First-principles data

compound  space group  case  method  remark  result
gas-phase reaction SiH3(NiPr2) + H2O → SiH2(NiPr2)(OH) + H2  -  -  PBE0-D3(BJ)  not checked against measurements; the barrier from the reactants' complex may be much higher  single-step enthalpy barrier at 298 K from separated reactants 122.2 kJ/mol; activation entropy at 298 K and 1 bar for a single step, relative to separated reactants -164 J/(mol K)
third transition state in the aqueous cleavage of the Si-O bond of SiF3-OSi(OH)3 (a cluster model of SiO2) by HF2⁻ with NH4⁺  -  3 further explicit waters, etchant at 1 mol/L, its parts already together, associative path; at this point: H transfer  B3LYP-D4/C-PCM  -  Si–O_LG distance (LG: leaving group) 1.882 Å; magnitude of the unstable-mode frequency 564 1/cm
gaseous WCl5(SMe)⁺  -  doublet, rearranged, cation of: pentachloro(methanethiolato)tungsten  ωB97X-D3(BJ)  -  zero-point energy 1.293 eV
amorphous InGaZnO4  -  H atom (neighbours In at 1.78 Å (which has 3 O), In at 2.14 Å (5 O); nearest O at 2.66 and 2.81 Å) at an O vacancy holding two H (charge 0; as two H on metals; the missing O was bonded to 3 In and 1 Zn; nearest metals In at 2.1 Å, In at 2.3 Å, Zn at 2.3 Å, In at 2.4 Å and Zn at 2.9 Å)  LAK on r²SCAN geometries  such values missed their lab check, which had only other elements; a learned potential made the glass; includes a lasting rearrangement of the glass  quadrupolar coupling C_Q(²H) 0.060 MHz; quadrupole asymmetry parameter η 0.15
SiO2/Si(001) interface with a nearby oxygen vacancy  -  0.0 Å into the Si from interface 1, total charge 0, reaction: Si-Si + H2O → Si-OH + H-Si  HISS  one path at one site in one model; the bonds that change differ from those named; may include a change elsewhere in the stack; not checked against measurements  energy barrier from the initial state to the transition state 2.23 eV; reverse activation energy 2.48 eV; ΔE_rxn -0.26 eV
formation of HCl* and OH* from H2O* and Cl* on the Si-terminated (011) facet of PtSi (unit cell with b < a < c)  -  -  optB88-vdW//rev-vdW-DF2  the same calculation in rev-vdW-DF2 missed its lab check; a lower minimum lies just before the saddle; the top lies below the separated reactants or products  ΔE‡ from the separately adsorbed reactants 0.27 eV
fifth intermediate in the aqueous cleavage of the Si-N bond of Si(NH2)2F-NHSiH3 (a cluster model of silicon nitride) by water (helped by H3PO4)  -  3 further explicit waters, etchant at 1 mol/L, associative path; at this point: adduct  ωB97M-V/SMD//B3LYP-D4  -  Si-N Wiberg bond order (bond to the leaving group) 0.82; net atomic charge of the silicon centre from intrinsic atomic orbitals 1.84 e; IAO charge on the leaving N -1.18 e; WBI(Si–O, new bond) 0.75
the aqueous oxidation of the Si-Si bond of Si(OH)2F-SiH3 (a cluster model of silicon) by H2O2  -  3 further explicit waters, etchant at 1 mol/L, multistep oxidation  DLPNO-CCSD(T)/CBS//B3LYP-D4 plus ωB97M-V/SMD solvation  this method missed its lab check  ΔG‡(25 °C, largest rise from reactants or any earlier minimum) 82.8 kJ/mol; lg(k/s⁻¹) per bond from Eyring theory at 25 °C and c(etchant) = 1 mol/L -1.7
Y-substituted AlN in the zinc blende structure, with an Y cation site fraction of 8.33%  -  zero pressure, one Al44Y4N48 SQS  HSE06 on r²SCAN+rVV10 geometries  not checked against measurements  valence band offset relative to the wurtzite phase (anion-aligned) -0.11 eV; ΔEc relative to wurtzite (anion-aligned) -0.85 eV
Sr2Au6Zn3  R-3c  r2SCAN-relaxed structure  r²SCAN + Boltzmann transport with a constant mean free path  not checked against measurements  transverse orbital magnetoresistance Δρ/ρ at Bλ = 100 T nm (averaged over three axes) 7.3 %; transverse orbital magnetoresistance Δρ/ρ at Bλ = 1000 T nm (averaged over three axes) 120 %; longitudinal orbital MR ratio [ρ(B) − ρ(0)]/ρ(0) at Bℓ = 100 T nm, three-axis mean 4.1 %; longitudinal orbital MR ratio [ρ(B) − ρ(0)]/ρ(0) at Bℓ = 1000 T nm, three-axis mean 53 %
amorphous Al2O3 surface with an OH density of 7.2 nm⁻²  -  reaction O-H* + SiMe2(NMe2)2 → O-SiMe2(NMe2)* + HNMe2 (SiMe2(NMe2)2 = bis(dimethylamino)dimethylsilane), 1.11 nm² supercell  optB88-vdW//r²SCAN+rVV10  r2SCAN+rVV10 missed its lab check on barriers; a higher saddle may lie on the way; one patch of a glass that a learned potential made; the slab has a lower form  activation energy from the adsorbed state 0.89 eV; transition-state level, with the zero of energy at the separated reactants -0.68 eV
NaCl-type AlN with 16.7% Mg and 8.33% V substitution on the cation sublattice  -  zero pressure, one Al36Mg8V4N48 SQS  HSE06 on r²SCAN+rVV10 geometries  this method missed its lab check  calculated energy band gap (counting any defect levels) 1.50 eV